Simulation summary

- Fe<sub>9</sub>PtPd<sub>2</sub>(0001) surface (space group P-3m1, No. 164), 6.4 Å thick: GGA-PBEsol (remark: doubtful) spin polarization P close to the Fermi level -66.21 %
- MnAu<sub>5</sub>In (space group P4/mmm, No. 123), neutral In vacancy defect, calculated in a cell of 28 atoms: HSE06 hybrid DFT (remark: doubtful) spin polarization P close to the Fermi level -3.07 %
- Ta<sub>5</sub>Fe(110) surface (space group P4/mmm, No. 123), 4.5 Å thick: HSE06 hybrid DFT spin polarization P close to the Fermi level -25.56 %, maximum site-projected spin moment 2.511 μ_B
- Ni3Fe (space group P63/mmc), (0001) surface, 6.0 Å film: r²SCAN+rVV10 (remark: doubtful) spin polarization P close to the Fermi level -69.05 %
- TaVPd<sub>6</sub> (space group P4/mmm, No. 123): HSEsol (remark: doubtful: the average over energy may be far from the value at the Fermi level itself, and can even change the other way) spin polarization P close to the Fermi level 58.58 %
- RuIr<sub>2</sub>Co(100) surface (space group I4/mmm, No. 139), 5.6 Å thick: HSE06 hybrid DFT spin polarization P close to the Fermi level -17.22 %, maximum site-projected spin moment 2.355 μ_B
- YVOSe2 (space group C2/m): r2SCAN meta-GGA spin polarization P close to the Fermi level 90.21 %, maximum site-projected spin moment 1.944 μ_B
- Cs<sub>2</sub>KVCl<sub>6</sub> (space group Fm-3m, No. 225), Mn substituting for vanadium, 1/4 substitution: vdW-DF-C09 spin polarization P close to the Fermi level 100 %, total magnetic moment per cell 10 μ_B, maximum site-projected spin moment 4.102 μ_B
- Mg<sub>6</sub>MnFeO<sub>8</sub> (space group P4/mmm, No. 123): r²SCAN+rVV10 spin polarization P close to the Fermi level 99.99 %, maximum site-projected spin moment 4.267 μ_B
- LiCeCu<sub>2</sub>P<sub>2</sub>(11-20) surface (space group P-3m1, No. 164), 4.0 Å thick: GGA-PBEsol spin polarization P close to the Fermi level 93.48 %, maximum site-projected spin moment 0.795 μ_B
- MnFePd<sub>2</sub>Ni<sub>4</sub> (space group P4/mmm, No. 123), Cu substituting for Pd (next to 4 Fe and 8 Ni), 25% Cu doping, +0.5% biaxial strain in the (001) plane: r2SCAN meta-GGA (remark: doubtful: the average over energy may be far from the value at the Fermi level itself, and can even change the other way) spin polarization P close to the Fermi level -45.11 %
- Ni<sub>3</sub>In (space group Pm-3m, No. 221), Mn substituting for In, 1/8 substitution: HSE06 hybrid DFT (remark: doubtful: the average over energy may be far from the value at the Fermi level itself, and can even change the other way) spin polarization P close to the Fermi level -15.53 %
- C15 LaCo<sub>2</sub>: GGA-PBEsol (remark: doubtful: two programs disagree under PBEsol) spin polarization P close to the Fermi level -15.80 %
- CaCoMnGe<sub>2</sub>(100) surface (space group I-4m2, No. 119), 5.9 Å thick: HSE06 hybrid DFT (remark: doubtful) spin polarization P close to the Fermi level 46.29 %
- FeNi<sub>2</sub>GeO<sub>6</sub> (space group R3, No. 146), Si substituting for Ge, 1/4 substitution: r²SCAN+rVV10 spin polarization P close to the Fermi level 97.19 %, total magnetic moment per cell 32 μ_B, maximum site-projected spin moment 3.977 μ_B
- NbCo<sub>2</sub> (space group Fd-3m, No. 227), Fe substituting for Nb, 1/8 substitution: HISS spin polarization P close to the Fermi level 23.46 %, maximum site-projected spin moment 2.991 μ_B
- Zr<sub>4</sub>Co<sub>7</sub>Ge<sub>6</sub> (space group Im-3m, No. 229), Mn substituting for Zr, dopant: Mn, 25%: GGA-PBEsol spin polarization P close to the Fermi level 1.74 %, maximum site-projected spin moment 3.462 μ_B
- TiCrIr6 (space group P-6m2), neutral Cr-on-Ir antisite (site 1 of 2), 24-atom cell: HSE06 hybrid DFT spin polarization P close to the Fermi level 20.87 %, maximum site-projected spin moment 3.106 μ_B
- Mn<sub>2</sub>CoSn(110) surface (space group F-43m, No. 216), 6.3 Å thick: DFT-LDA (remark: doubtful) spin polarization P close to the Fermi level -18.14 %
- BaYCo<sub>4</sub>P<sub>4</sub> (space group P4/mmm, No. 123), neutral interstitial N, calculated in a cell of 40 atoms: DFT-LDA spin polarization P close to the Fermi level 5.02 %, total magnetic moment per cell 5.143 μ_B, maximum site-projected spin moment 0.336 μ_B
- TiFe<sub>2</sub>Al<sub>5</sub>(100) surface (space group I4/mmm, No. 139), 3.9 Å thick: HSE12s spin polarization P close to the Fermi level 4.59 %, maximum site-projected spin moment 2.990 μ_B
- CsCuCoS<sub>2</sub>(100) surface (space group I-4m2, No. 119), 5.7 Å thick: r2SCAN meta-GGA (remark: doubtful) spin polarization P close to the Fermi level -12.08 %
- TiAu<sub>5</sub>Zn<sub>4</sub> (space group P4/mmm, No. 123): r2SCAN meta-GGA spin polarization P close to the Fermi level 11.77 %
- MnAu<sub>4</sub>Ag(101) surface (space group P4/mmm, No. 123), 12.5 Å thick: GGA-PBEsol (remark: not the ground state; doubtful) spin polarization P close to the Fermi level -23.43 %
- Pd2In3 (space group P-3m1), Fe substituting for Pd, 1 in 12: HSE06 hybrid DFT spin polarization P close to the Fermi level 4.42 %, total magnetic moment per cell 2.686 μ_B, maximum site-projected spin moment 2.995 μ_B
- VTlF<sub>2</sub>(11-20) surface (space group R-3m, No. 166), 8.2 Å thick: GGA-PBEsol spin polarization P close to the Fermi level 69.64 %, maximum site-projected spin moment 2.324 μ_B
- Ce2O2S (space group P-3m1): GGA-PBEsol spin polarization P close to the Fermi level 85.83 %, maximum site-projected spin moment 0.760 μ_B
- monoclinic CePd2Al3In5 (space group Cm): GGA-PBEsol spin polarization P close to the Fermi level 52.25 %, maximum site-projected spin moment 0.826 μ_B, CePd<sub>2</sub>Al<sub>8</sub>–CePd<sub>2</sub>In<sub>8</sub> mixing energy (C2/m endmembers as reference) 34.99 meV/atom
- MnAu<sub>3</sub>(100) surface (space group I4/mmm, No. 139), 8.0 Å thick: r2SCAN meta-GGA spin polarization P close to the Fermi level -35.61 %, maximum site-projected spin moment 4.548 μ_B
- double perovskite barium dysprosium niobate, Sb substituting for Nb, 1/4 substitution: GGA-PBEsol spin polarization P close to the Fermi level -99.84 %, total magnetic moment per cell 20 μ_B
- YNiO3 (space group R-3c), neutral Y vacancy, 40-atom cell: SOGGA (remark: doubtful) spin polarization P close to the Fermi level -0.13 %
- Co<sub>3</sub>Zn(110) surface (space group P4/mmm, No. 123), 5.3 Å thick: SOGGA (remark: doubtful) spin polarization P close to the Fermi level -74.30 %